{"formula": "underdense amorphous InGaZnO4 of density 5.24 g/cm³", "case": "O atom (bonded to 2 Ga and 1 Zn; 3.04 Å from the defect) at an O vacancy holding one H (charge -1; as H on metal; the missing O was bonded to 1 In, 1 Ga and 1 Zn; nearest metals Zn at 1.5 Å, Ga at 1.9 Å, In at 2.2 Å, Zn at 2.7 Å and In at 3.1 Å)", "xc": "HSE06 on r²SCAN geometries", "remark": "such values missed their lab check; a learned potential made the glass; metals trap two of the electrons, and in HSE06 such forms are almost never as stable as charge +1", "quadrupole coupling C_Q of ¹⁷O [MHz]": 5.32}